r2SCAN gives Sr2PdCu4Si3 (space group P-4m2) an imaginary part of the dielectric constant due to interband transitions at 3 eV of 7.4 and an imaginary part of the dielectric constant due to interband transitions at 5 eV of 6.4.